{"compound": "alpha-Al₂O₃", "system": "N(O)–C(Al) center, charge +1, spin 1/2, about C1 symmetry, nucleus: Al with 5 O at 1.76 to 2.06 Å and 1 N at 2.13 Å, 2.13 Å from the atom with the most spin", "method": "r2SCAN on HSE06 geometries", "remark": "this charge is never the stable one; the isotropic part lacks core polarization", "isotropic ²⁷Al hyperfine coupling a [MHz]": -10.1, "axial ²⁷Al hyperfine coupling b (A∥ = a + 2b) [MHz]": 0.50}